Q: What does r2SCAN+rVV10 give for the ligand transfer O* + MoF6 → O-MoF5* + F*, which hands F to a top Mo atom (originally bonded to 6 O) on bare (010) surface of α-MoO3 (1.29 nm² slab cell) (remark: the slab may be too thin)?
A: The d_F-Mo (new bond, product) is 1.90 Å and the d_Mo-O (new bond, product) is 1.86 Å.